Simulation summary

With v2-sregTM, we obtain for Ga3Al5N7As (Cm, No. 8) an average DOS within approximately ±0.4 eV of the Fermi level of 0.029 states/eV per atom. Calculations on Ag4Zn2Al (Cmmm, No. 65) with HSE12s (remark: doubtful) yield an average DOS within approximately ±0.4 eV of the Fermi level of 0.240 states/eV per atom. With hybrid DFT (HSE06), we obtain for SrCu3O4 (Pm-3n, No. 223) an average DOS within approximately ±0.4 eV of the Fermi level of 0.322 states/eV per atom. With r2SCAN+D3(BJ)-ATM, we obtain for TiHf2TaSe8 (P2/m, No. 10) an average DOS within approximately ±0.4 eV of the Fermi level of 0.339 states/eV per atom.